[HSE06 hybrid DFT] VRuCoGa in #216: average DOS within approximately ±0.2 eV of the Fermi level = 0.322 states/eV per atom, spin polarization near the Fermi level = 99.88 %, maximum local spin moment = 1.584 μB
[r2SCAN+rVV10] ordered LaTe0.75S0.25 in #166: average DOS within approximately ±0.2 eV of the Fermi level = 0.591 states/eV per atom
[MS-B86bl] TiV2Ir in F-43m: average DOS within approximately ±0.2 eV of the Fermi level = 0.760 states/eV per atom, average electron speed at the Fermi level = 3.701 10⁵ m/s
[DFT-LDA] Si2C(110) surface in #141, 4.6 Å film: average DOS within approximately ±0.2 eV of the Fermi level = 0.197 states/eV per atom
[SG4] LuLaO2 in #166: average DOS within approximately ±0.2 eV of the Fermi level = 0.230 states/eV per atom
[HSE06 hybrid DFT] La3Pd2Si2N3(100) surface in #139, 3.9 Å film: average DOS within approximately ±0.2 eV of the Fermi level = 0.335 states/eV per atom
[rMS-RPBEl] MgAg3ZnGa(100) surface in #11, 14.8 Å film (remark: doubtful): average DOS within approximately ±0.2 eV of the Fermi level = 0.363 states/eV per atom
[DFT (PBEsol)] V2MoPd, (110) thin film, about 11 Å thick: average DOS within approximately ±0.2 eV of the Fermi level = 1.067 states/eV per atom
[HSE12s] ZrPd5In4(101) surface in #123, 13.0 Å film: average DOS within approximately ±0.2 eV of the Fermi level = 0.373 states/eV per atom
[SG4] Ti3MoNi2 in #123: average DOS within approximately ±0.2 eV of the Fermi level = 1.174 states/eV per atom
[vdW-DF] ScPt2Zn in #123: average DOS within approximately ±0.2 eV of the Fermi level = 0.291 states/eV per atom, average electron speed at the Fermi level = 7.617 10⁵ m/s
[r2SCAN+rVV10] IrNiSn4 in P4/mmm, (101) surface, 14.5 Å film: average DOS within approximately ±0.2 eV of the Fermi level = 0.306 states/eV per atom
[HSE06 hybrid DFT] BaSr2In3, (101) thin film, about 8 Å thick ({310} on the underlying cubic axes), with Ga for the outermost In: average DOS within approximately ±0.2 eV of the Fermi level = 0.516 states/eV per atom
[HSE06 hybrid DFT] La5PtZn4 in P4/mmm, (110) surface, 10.5 Å film: average DOS within approximately ±0.2 eV of the Fermi level = 0.651 states/eV per atom
[r2SCAN meta-GGA] SrPd2Al(010) surface in #59, 3.4 Å film (remark: doubtful): average DOS within approximately ±0.2 eV of the Fermi level = 1.353 states/eV per atom
[HSE12] Zr2MnRh, (110) film, about 11 Å thick, with Ni for the outermost Mn: average DOS within approximately ±0.2 eV of the Fermi level = 0.282 states/eV per atom
[r2SCAN meta-GGA] Mg4Pd5Au in #123: average DOS within approximately ±0.2 eV of the Fermi level = 0.274 states/eV per atom
[HSE06 hybrid DFT] Fe7Co2(10-10) surface in #164, 6.9 Å film: average DOS within approximately ±0.2 eV of the Fermi level = 0.199 states/eV per atom, spin polarization near the Fermi level = 3.36 %, maximum local spin moment = 3.266 μB
[optB88-vdW] Pd8Au2Te(110) surface in #12, 7.8 Å film: average DOS within approximately ±0.2 eV of the Fermi level = 0.974 states/eV per atom
[DFT (PBEsol)] Cu2ZnSnSeTe3 in #8: average DOS within approximately ±0.2 eV of the Fermi level = 0.093 states/eV per atom
[DFT (PBEsol)] Co3PtNi3(0001) surface in #176, 4.1 Å film: average DOS within approximately ±0.2 eV of the Fermi level = 1.263 states/eV per atom, spin polarization near the Fermi level = -78.11 %, maximum local spin moment = 1.926 μB
[r2SCAN+rVV10] IrCo2Ni2Al5(110) surface in #99, 6.1 Å film: average DOS within approximately ±0.2 eV of the Fermi level = 0.439 states/eV per atom, spin polarization near the Fermi level = -1.68 %, maximum local spin moment = 1.048 μB
[DFT (PBEsol)] ordered CdS0.2Se0.8 in #71: average DOS within approximately ±0.2 eV of the Fermi level = 0.296 states/eV per atom
[HSE06 hybrid DFT] Sc3Pt2Ag3 in #189: average DOS within approximately ±0.2 eV of the Fermi level = 0.558 states/eV per atom